DFT results

| compound | symmetry | case | functional | remark | total spin moment per cell [μ_B] |
|---|---|---|---|---|---|
| CdZnSeTe | P3m1, #156 | neutral antisite cadmium on the tellurium sublattice, 36-atom simulation cell | hybrid DFT (HSE06) | doubtful | 0.000 |